Calculated properties

## rutile GeO₂ (P42/mnm) doped with Mo on 6.25% of the Ge sites (2.2×10²¹ cm⁻³), regularly spaced neutral dopants, constrained to the pristine r2SCAN cell, no SO coupling
TASK on r2SCAN geometries results
remark: not checked against measurements
mag. moment/dopant: 2 μB
magnetic moment of the molybdenum atom: 1.78 μB
moment carried by the atoms neighbouring molybdenum: -0.07 μB